At the r²SCAN level, rhombohedral BaCeO3 shows a density of 6.29 g/cm³, an energy above competing phases of -36 meV/atom and a cohesive energy of 6.33 eV/atom. In experiments on BaCeO3 (perovskite type, Pnma), the density is 6.355 g/cm³ (X-ray cell volume).
According to r²SCAN, the (103) surface of Zr3SiO8 (space group I-42m) has a surface energy of 1.52 J/m2.
According to r²SCAN+rVV10, NdFeTe3 (space group P4/nmm) has a formation energy of -0.88 eV/atom.
At the r²SCAN level, Mn4Zn (space group I4/m) shows a largest atomic moment of 3.76 μB, a magnetisation of 0.00 T, a size of the spin polarisation at Fermi level of 0.00 % and a lead of parallel spins over the best other order of -195.2 meV per magnetic atom.
According to r²SCAN, PbCu2O4 (space group I41/a) has a shear modulus of 59 GPa and a Young's modulus of 156 GPa.
At the r²SCAN level, Zn4HfN4 (space group Pbam) (no spin) shows a calculated least direct gap of 1.08 eV.
According to r²SCAN+rVV10, ordered KTe0.5Se1.5 (space group P21/c) has a density of 3.75 g/cm³, an energy above competing phases of 11 meV/atom and a cohesive energy of 2.90 eV/atom.
According to r²SCAN, ZrMnNi(102) (space group Amm2) has a surface energy of 2.05 J/m2.
At the r²SCAN+rVV10 level, Li24Zr6O19(O2)5 (space group P1) shows an energy above competing phases of 36 meV/atom.
At the r²SCAN level, Ir2FeAl(211) (space group Fm-3m) shows a surface energy of 2.53 J/m2.
At the r²SCAN level, Ba5CuC2O2 (space group C2/m) shows a density of 4.87 g/cm³, an energy above competing phases of 58 meV/atom, a cohesive energy of 4.60 eV/atom and a states at Fermi level of 0.16 per eV per atom.
At the r²SCAN+rVV10 level, Zn2TiTe4 (space group Pm) shows a volume of 28.4 Å³/atom.
According to r²SCAN, NiCuSi2 (space group Immm) has a calculated band gap of 0.00 eV.
At the r²SCAN+rVV10 level, Nb4P3N (space group P63/mmc) shows a volume of 14.4 Å³/atom.
At the r²SCAN+rVV10 level, AlC3N5 (space group Pnma) shows a magnetic moment of 0.00 μB/atom.
At the r²SCAN level, LaTa5N4 (space group C2/m) shows a formation energy of -1.16 eV/atom.
According to r²SCAN+DMFT at 600 K with a fixed double counting, paramagnetic, FePd3Ge4 (space group Pm) (double counting: fixed, bands: r2scan, kelvin: 600) has a paramagnet's gap by DMFT of 0.0 eV, a paramagnet's largest lasting local moment along one axis by DMFT of 0.75 μB and a largest instantaneous local moment along one axis by DMFT of 1.84 μB.
At the r²SCAN+rVV10 level, La3GdO (space group Pm-3m) shows a bulk modulus of 50 GPa.
According to r²SCAN+U, Fe2IrO6 (space group P-31m) has a shear modulus of 119 GPa and a Young's modulus of 303 GPa.
At the AMSET (on r²SCAN's bands) level, Pb9TiO11 (space group P4) shows a mobility of electrons in the cell of 77.6 cm²/(V s) and a mobility of holes in the cell of 6.0 cm²/(V s).
At the r²SCAN level, Hf5Fe2Cu (space group P3m1) (remark: the magnetic order is undecided) shows a magnetisation of 0.29 T and a lead of parallel spins over the best other order of 0.0 meV per magnetic atom.
According to r²SCAN, TaSbAs(20-3) (space group C2/m) has a surface energy of 0.77 J/m2.
According to r²SCAN+U, Fe2OF4 (space group Amm2) has a largest atomic moment of 3.98 μB, a magnetisation of 0.00 T and a lead of parallel spins over the best other order of -176 meV per magnetic atom.
According to r²SCAN, BiVO4 (space group C2/c) has a calculated least direct gap of 2.16 eV.
At the r²SCAN level, Co3Rh5 (space group Amm2) shows a density of 11.12 g/cm³, an energy above competing phases of 35 meV/atom, a cohesive energy of 5.16 eV/atom and a states at Fermi level of 0.75 per eV per atom.
According to r²SCAN+rVV10, ZnGa(CN2)N (space group P63mc) has a volume of 10.0 Å³/atom.
According to r²SCAN, Co4Pd6Pt4Be (space group I4/mmm) has a volume of 13.5 Å³/atom.
According to r²SCAN, ScZn2Ge3 (space group P6/mmm) has a formation energy of -0.04 eV/atom.
According to r²SCAN, Hf2Ga2N (space group P1) has a density of 11.20 g/cm³, an energy above competing phases of 73 meV/atom, a cohesive energy of 5.63 eV/atom and a states at Fermi level of 0.30 per eV per atom.
According to diffusion Monte Carlo on cohesion (with LDA's fixed nodes, against r²SCAN), dolomite CaMg(CO3)2 has a correction by diffusion Monte Carlo to the cohesive energy of -0.05 eV per atom.
According to r²SCAN+U+rVV10, Bi2CoO5 (space group P1) has a density of 8.92 g/cm³ and an energy above competing phases of 21 meV/atom.
At the r²SCAN+rVV10 level, Sc4Ir2Zn3Sn4 (space group P-43m) shows a density of 7.92 g/cm³, an energy above competing phases of 122 meV/atom, a cohesive energy of 4.45 eV/atom and a states at Fermi level of 0.45 per eV per atom.